Calculated properties

compound & symmetry & method & remark & energy of mixing from BaSiS3 and BaSnS3 in the C2/m structure [meV/atom] \\
\hline
SnBa₂SiS₆ & C2 & HSE12+SOC & doubtful: it includes the strain energy of another functional's geometry & 18.33 \\